Computed values

compound & symmetry & case & theory & net spin on all the C atoms [electrons] & net spin on all the Mg atoms [electrons] & net spin on all the Si atoms [electrons] \\
\hline
4H-SiC & P63mc & C on Si's site next to Mg on Si's site, 4H polytype, charge +1, spin 3/2, on the hexagonal site of Si and the quasi-cubic site of Si, about Cs symmetry & HSE06 & 2.79 & 0.10 & 0.11 \\